Relaxed structures from a DFT study of the gas-phase ligand exchange Pt(CH3)2(cod) + SiH2I2 → Pt(CH3)(cod)I + SiH2ICH3; cod: 1,5-cyclooctadiene

They can include metastable forms and fragments. Learned potentials proposed many of the starting structures.

An intermediate (10 C, 20 H, 2 I, 1 Pt and 1 Si atoms, singlet), relaxed in ωB97X-D3(BJ):
34
pbc="F F F"
Pt 0.162 0.79 -0.561
C 0.028 -0.489 -2.224
H 0.887 -1.166 -2.287
H 0.015 0.107 -3.144
H -0.898 -1.078 -2.182
C -1.008 1.966 -1.79
H -0.495 2.282 -2.708
H -1.886 1.367 -2.079
H -1.331 2.858 -1.239
C -1.722 -0.758 0.284
H -2.336 -0.69 -0.619
C -1.714 0.305 1.127
H -2.321 1.178 0.868
C -1.055 0.325 2.485
H -1.708 -0.214 3.195
H -1.023 1.367 2.825
C 0.369 -0.272 2.565
H 0.317 -1.333 2.855
H 0.897 0.238 3.384
C 1.254 -0.182 1.33
H 2.112 0.49 1.403
C 1.267 -1.102 0.312
H 2.148 -1.119 -0.339
C 0.361 -2.308 0.202
H 0.8 -3.118 0.811
H 0.397 -2.666 -0.835
C -1.111 -2.104 0.623
H -1.217 -2.265 1.705
H -1.713 -2.89 0.144
I 0.507 2.999 0.98
Si 2.021 1.842 -1.413
H 3.112 1.843 -0.416
H 1.776 3.173 -1.997
I 3.109 0.627 -3.266
